Simulation summary

| formula | space group | case | method | remark | result |
|---|---|---|---|---|---|
| Ga4AsSb3 | Cm | - | HSE06 hybrid DFT | - | a-axis lattice constant 14.77 angstrom; b 8.527 angstrom; lattice constant c 7.369 angstrom; lattice parameter β (conventional cell) 109.5 deg |
| dititanium carbide (Ti$_{2}$C) | I4$_{1}$/amd | Ti-site Gd, 1 in 16 | HSE06 hybrid DFT | - | electronic DOS in a window of about ±0.4 eV centered on the Fermi energy 0.368 states/eV per atom; spin polarization around the Fermi energy -3.49 %; total spin magnetic moment of the cell 7.991 μB; maximum site-projected spin moment 7.050 μB |
| Ti2ZrMoSe7Te | Pm | - | r²SCAN+rVV10 | - | mean interatomic distance between zirconium and its 6 nearest neighbouring atoms 2.681 angstrom; mean interatomic distance between molybdenum and its 6 nearest neighbouring atoms 2.580 angstrom |
| Sc3PdAg3O8 | C2/m | neutral Sc-on-Ag antisite (site 2 of 2), 30-atom cell, from the pure elements | DFT-LDA | doubtful: it includes the strain energy of another functional's geometry | defect formation energy -5.27 eV |
| Cr$_{2}$CoTe$_{4}$ | C2/m | - | DFT-LDA | - | electronic DOS in a window of about ±0.2 eV centered on the Fermi energy 0.514 states/eV per atom; spin polarization around the Fermi energy 14.06 %; maximum site-projected spin moment 3.070 μB |
| Sn$_{2}$RhLa(001) surface | Cmcm | 4.6 Å film | HSE06 hybrid DFT | doubtful: it includes the strain energy of another functional's geometry | surface energy σ 1.03 J m-2 |
| TiPtNiZn | I-4m2 | (100) surface, 3.8 Å film | rMS-RPBEl | doubtful | electronic DOS in a window of about ±0.2 eV centered on the Fermi energy 0.418 states/eV per atom |
| Tl$_{2}$FrCl$_{3}$(100) surface | I4/mmm | 9.4 Å film | r2SCAN meta-GGA | - | valence band maximum below the vacuum level 5.45 eV |
| Ru4Ni | Immm | (001) surface, 6.5 Å film | SevenNet-0 (machine-learned potential) | - | surface energy σ 3.11 J m-2 |
| SnPdSe$_{4}$ | P2/m | two-dimensional structure, 3 layers | rVV10 | - | E$_{vac}$ − E$_{F}$ 5.38 eV |
| Zn$_{2}$Pd$_{3}$Nb | P4/mmm | - | r²SCAN+rVV10 | - | electronic DOS in a window of about ±0.2 eV centered on the Fermi energy 0.372 states/eV per atom |
| MoW$_{4}$C$_{5}$ | P$\bar{6}$m2 | C-site O (site 1 of 3), 20% O | WC | - | electronic DOS in a window of about ±0.4 eV centered on the Fermi energy 0.187 states/eV per atom |